HSE run on PtSe2 [R-3m], Rh substituting for Pt, 1 in 8 finished: calculated energy separation between the highest filled and lowest empty states = 0.000 eV
r2SCANh run on MgBi2O6 [P42/mnm], Sc substituting for Bi, 1 in 8 (remark: doubtful: the run may have ended in a false, metastable or unconverged electronic or spin state) finished: calculated energy separation between the highest filled and lowest empty states = 0.000 eV
DFT-LDA run on AlWO4 [C2/m], vanadium replacing aluminum, 1 out of 8 finished: calculated energy separation between the highest filled and lowest empty states = 0.000 eV
sX-LDA run on Pt2STe3, neutral S vacancy in a sheet, 36-atom cell finished: calculated energy separation between the highest filled and lowest empty states = 0.015 eV
DFT-LDA run on Mg3BN3 (magnesium boronitride) [P4/mmm] finished: calculated energy separation between the highest filled and lowest empty states = 0.179 eV
HSE run on Ga2In5P2As5 [Cm], sulfur replacing phosphorus (next to 1 Ga and 3 In), 1 out of 6 finished: calculated energy separation between the highest filled and lowest empty states = 0.000 eV
r2SCANh run on Cu4As4ClF19 [P1] (remark: not the ground state) finished: calculated energy separation between the highest filled and lowest empty states = 3.013 eV, maximum site-projected spin moment = 0.819 Bohr magnetons
r²SCAN run on Cu2CdSnSeTe3 [Cm], Hg substituting for Cu, 1 in 8 finished: calculated energy separation between the highest filled and lowest empty states = 0.000 eV
HSE run on zinc blende mercury(II) selenide finished: calculated energy separation between the highest filled and lowest empty states = 0.180 eV
B3PW91 run on phenacite-type trigermanium tetranitride, nickel replacing germanium, x_Ni = 16.7% finished: calculated energy separation between the highest filled and lowest empty states = 0.000 eV, net spin magnetic moment per cell = 2 Bohr magnetons, maximum site-projected spin moment = 0.975 Bohr magnetons
DFT-LDA run on Al2In5P4Sb3 [Cm], neutral antimony antisite on the indium site (site 1 of 5), 42-atom supercell finished: calculated energy separation between the highest filled and lowest empty states = 0.000 eV
r²SCAN run on GaAl3As2Sb2 [R3m] finished: calculated energy separation between the highest filled and lowest empty states = 0.162 eV
HSE run on Cs2MoCl4Br2 [I4/mmm], K substituting for Cs, 1 in 8 finished: calculated energy separation between the highest filled and lowest empty states = 1.402 eV, net spin magnetic moment per cell = 8 Bohr magnetons, maximum site-projected spin moment = 1.717 Bohr magnetons
r2SCAN+rVV10 run on B20 RuGe, tin replacing ruthenium, 1 out of 16 finished: calculated energy separation between the highest filled and lowest empty states = 0.000 eV
rVV10 run on Mo2TiSe2Te4 [P3m1], bismuth replacing tellurium (site 2 of 4), 1 out of 16 (remark: doubtful: the moment doesn't fit the electron count, so bands are partly filled on this k-mesh) finished: calculated energy separation between the highest filled and lowest empty states = 0.000 eV
GGA-PBEsol run on graţianite (Bi2MnS4), neutral vacancy on the bismuth sublattice (7-fold site), 28-atom supercell (remark: not the ground state) finished: calculated energy separation between the highest filled and lowest empty states = 0.000 eV
rVV10 run on ordered InSe0.75S0.25 [R3m], lead replacing indium (site 1 of 4), 1 out of 16 (remark: doubtful: the moment doesn't fit the electron count, so bands are partly filled on this k-mesh) finished: calculated energy separation between the highest filled and lowest empty states = 0.000 eV
vdW-DF2 run on LuNbN2 [P63/mmc], neutral Nb vacancy, 32-atom cell finished: calculated energy separation between the highest filled and lowest empty states = 0.000 eV
DFT-LDA run on AlFe4VSi2 [R-3m], tantalum replacing vanadium, 1 out of 4 finished: calculated energy separation between the highest filled and lowest empty states = 0.188 eV
optB88-vdW run on YP5 (yttrium pentaphosphide) [P21/m], strontium replacing yttrium, 1 out of 6 finished: calculated energy separation between the highest filled and lowest empty states = 0.000 eV
rVV10 run on Pb2Bi2S3Po2 [P-3m1], neutral Po interstitial, 36-atom cell finished: calculated energy separation between the highest filled and lowest empty states = 0.000 eV
r²SCAN run on Nb2Ti2SrO6 [P4/mmm], neutral vacancy on the titanium sublattice, 44-atom supercell finished: calculated energy separation between the highest filled and lowest empty states = 0.000 eV
DFT-LDA run on Mg4RbSb3 [R-3m], neutral vacancy on the antimony sublattice (8-fold site), 32-atom supercell (remark: doubtful: the moment doesn't fit the electron count, so bands are partly filled on this k-mesh) finished: calculated energy separation between the highest filled and lowest empty states = 0.000 eV
HISS run on In6PAs2Sb3 [Cm], neutral interstitial arsenic, 24-atom supercell (remark: doubtful: the moment doesn't fit the electron count, so bands are partly filled on this k-mesh) finished: calculated energy separation between the highest filled and lowest empty states = 0.000 eV, net spin magnetic moment per cell = 0.500 Bohr magnetons, maximum site-projected spin moment = 0.247 Bohr magnetons